With the Bethe-Salpeter equation for an X-ray absorption spectrum (on r²SCAN's bands), we obtain for MgAlNOF6 (Ima2, #46) a cross-section at the first peak of the O K edge by the Bethe-Salpeter equation of 6.45 Mb.